rev-vdW-DF2 predicts that the reaction SiBr₂N(CH₃)₂* → N(CH₃)₂* + SiBr₂* on Mo/Si-terminated tetragonal MoSi₂(110) has a length of the breaking N-Si bond in the transition state of 2.43 Å, a magnitude of the imaginary vibrational wavenumber at the saddle point, slab kept rigid of 203 cm^-1, a q_ads(TS), net Bader charge of -0.83 e and an E_ZPE(TS) − E_ZPE(IS) of -0.01 eV.
r²SCAN+rVV10 predicts that the band of the O-H stretch of weakly hydrogen-bonded OH bonded to Si (the higher in wavenumber of 2 such; one mode per cell) at the reacting site before the step O-SiMe3* + Sn(NMe2)4 → O-Sn(NMe2)3* + SiMe3(NMe2) (earlier: SiMe3(NMe2) binds at O-H and loses NMe2 as HNMe2) on hydroxylated (101) face of α-cristobalite SiO₂ with 4.9 OH nm⁻² present as single silanols (cell area 1.6 nm²) (remark: such values missed their lab check in r2SCAN+rVV10; rough for a hydrogen-bonded group) has a Morse-estimated fundamental ν01 of 3566 cm^-1.
HSE06 ΔSCF on r²SCAN+rVV10 geometries gives a C atom (bonded to 2 H, O and C; C-O 1.45 Å, C-C 1.51 Å; one of 2 alike) of intact adsorbed Si(OEt)4 on adsorbate-free β-Si₃N₄(0001) (surface concentration Γ = 0.67 nm⁻²) (remark: not checked against measurements; the surface is metastable, as it has a lower form; partly dissociated, with a bond stretched by over 18%) a core-level C 1s binding-energy shift relative to C bonded to 2 H, O and C in gaseous Si(OEt)4 of 0.06 eV.
G0W0@ωB97X-D3(BJ)//ωB97X-D3(BJ) gives gaseous SiCl2(PMe3) (name: dichloro(trimethylphosphine)silicon) (remark: not checked against measurements) an EB of occupied level 15 (numbered from the HOMO, degenerate levels grouped) of 23.5 eV, an EB of occupied level 16 (numbered from the HOMO, degenerate levels grouped) of 23.7 eV, an EB of occupied level 17 (numbered from the HOMO, degenerate levels grouped) of 24.4 eV and an EB of occupied level 18 (numbered from the HOMO, degenerate levels grouped) of 25.4 eV.
LAK on r²SCAN geometries predicts that the R3m phase of InGaZnO₄ with hafnium impurities occupying 4% of the indium lattice sites (4.9×10²⁰ per cm³) (layered host with Ga and Zn in separate planes, neutral periodic dopants, undoped r2SCAN lattice kept, Wyckoff site symmetry 3m, no SOC) (remark: not checked against measurements; another form is close in energy, and other methods may prefer it) has a height of the Fermi level above the conduction band bottom in the undoped crystal with the same free-electron density and a uniform neutralising background of 0.763 eV.
r²SCAN gives an O atom (bonded to 1 Ga and 3 Zn; to 2 Ga and 3 Zn without the defect; 2.33 Å from the defect) at an O vacancy holding one H (charge +1; as H on metal; the missing O was bonded to 2 Ga and 2 Zn; nearest metals Zn at 1.9 Å, Ga at 1.9 Å, Zn at 2.4 Å, Ga at 2.4 Å and Zn at 3.4 Å) in amorphous Ga-Zn mixed oxide with a molar Ga-to-Zn ratio of 2:1 (remark: not checked against measurements; a learned potential made the glass; without the cell's charged background, about 0.2 eV higher per unit of positive charge; with the core hole its sign may differ) an O 1s BE shift (initial state only) vs. mean O BE of the defect-free film of 0.56 eV and a ΔEB(O 1s, initial state) with respect to the same site in the defect-free cell of 0.40 eV.
ωB97M-V//ωB97X-D3(BJ) gives the gas-phase protolysis WO2ClF + HF → WO2F2 + HCl (remark: this method missed its lab check on transition metals' reaction enthalpies) a ΔrH(298 K) of -6.2 kJ mol⁻¹, a Gibbs free energy of reaction at 100 °C and 1 bar of -4.8 kJ mol⁻¹, a Gibbs free energy of reaction at 200 °C and 1 bar of -4.4 kJ mol⁻¹, a Gibbs free energy of reaction at 300 °C and 1 bar of -3.9 kJ mol⁻¹ and a Gibbs free energy of reaction at 400 °C and 1 bar of -3.5 kJ mol⁻¹.
LAK on r²SCAN geometries predicts that an In atom (bonded to 6 O; 2.82 Å from the defect) at interstitial H (charge -1; as H on metal; nearest metals In at 1.7 Å, Ga at 2.6 Å, In at 2.8 Å, In at 3.0 Å and In at 3.4 Å) in amorphous In-Ga mixed oxide with a molar In-to-Ga ratio of 2:1 (remark: such values missed their lab check, which had only other elements; a learned potential made the glass; usually not the lowest form at this charge; includes a lasting rearrangement of the glass) has a ¹¹⁵In nuclear quadrupole coupling constant (C_Q) of -179 MHz.
ωB97M(2) with measured sublimation enthalpies gives the reaction 2 WOCl4(g) + 3 H2(g) → W(s) + WO2Cl2(g) + 6 HCl(g) (remark: the same calculation in ωB97M-V missed its lab check) a ΔH_rxn(298 K) of 1.19 eV.
r²SCAN+rVV10 gives ZrCp(NMe2)3 adsorbed on bare Si0.5Ge0.5(100), with buckled dimers (p(2×2)) (coverage 0.82 per nm², intact) (remark: partly dissociated, with a bond stretched by over 18%; one random arrangement of the alloy) a length of the shortest adsorbate-to-surface Zr-Ge bond of 3.09 Å, a length of the shortest adsorbate-to-surface N-Si bond of 1.87 Å, a largest change in zirconium-nitrogen bond length on adsorption of 0.430 Å, a largest change in zirconium-carbon bond length on adsorption of 0.067 Å and a largest change in carbon-nitrogen bond length on adsorption of 0.040 Å.
HSE06 gives the (V_O–Hf_Al) defect complex in α-Al₂O₃ [R-3c] (charge -2, spin 1/2, about C1 symmetry, nucleus: Al with 5 O at 1.85 to 2.13 Å, 2.59 Å from the atom with the most spin) an aluminum-27 nuclear quadrupole coupling eQV_zz/h of -16.6 MHz, a nuclear quadrupole coupling asymmetry η of 0.38, a Voronoi atomic spin population ρ of 0.060 electrons, a s-projected spin magnetization within the atom's PAW sphere of 0.007 electrons, a p-orbital spin population in the atom's PAW sphere of 0.008 electrons and a Nd↑ − Nd↓ in the atom's PAW sphere of 0.004 electrons.
ωB97M-V//ωB97X-D3(BJ) predicts that the gas-phase abstraction NbH3Cp2 + NH2 → NbH2Cp2 + NH3 (remark: this method missed its lab check on activation energies) has a 298 K activation enthalpy for the doublet channel measured from the separated-reactant asymptote of -10.5 kJ mol⁻¹.
LAK on r²SCAN geometries gives InSb (F-43m) with Ge on 1.56% of the Sb sites (2.3×10²⁰ cm⁻³) (periodic array of neutral dopants, at the undoped r2SCAN+rVV10 lattice, no spin-orbit coupling) (remark: the same calculation in HSE06 missed its lab check) a Burstein–Moss shift of the undoped host at the same hole concentration in the rigid-band approximation of 0.270 eV, a rigid-band m*_opt of the dopant-free host at matched hole concentration of 0.371 m_0 and an unscreened plasmon energy of the undoped host at matched hole density in the rigid-band approximation (RBA) of 0.916 eV.
HSE06 predicts that Pd on Ge's site in rutile GeO2 [P42/mnm] (charge -1, spin 1/2, about C2h symmetry, nucleus: Pd with 6 O at 1.97 to 2.08 Å, part of the defect and with the most spin) (remark: transition-metal guests' couplings missed their lab check; the orbital term is left out, and may be large) has an axial term (A∥ − a)/2 of the hyperfine interaction with the palladium-105 nucleus of -41.7 MHz.
PBEsol on rescaled r²SCAN geometries (VASP) predicts that sodium on a cadmium site at an I2-type (0001) stacking fault in cadmium selenide (CdSe) [P6₃mc] (q = -1, with respect to the same defect in the bulk on the polar fault's low-energy side) (remark: not checked against measurements; uncertain by about 0.01 eV from the potential step across the fault) has a site energy at 0.4 Å from the fault center toward the cation face (cubic stacking) of 0.036 eV, a site energy at 3.1 Å from the fault center toward the anion face (cubic stacking) of 0.054 eV and a site energy ΔE in a hexagonal (h) stacking environment, 4.0 Å from the centre of the planar defect towards the cation-terminated face of 0.007 eV.
r²SCAN gives interfacial Co in coherently matched Ir(111)/Ru(0001) (1 solute per 0.77 nm², 1:1 surface unit cell match, twist angle 0°, Ru strain 0.5% and 0.5%) (remark: not checked against measurements; an idealized interface, with no sites tried inside the Ru; the conductor would break within itself first) a surface segregation energy E_seg^surf relative to substitution in bulk Ir, solute on the Ir fracture surface (negative if bound) of -0.30 eV.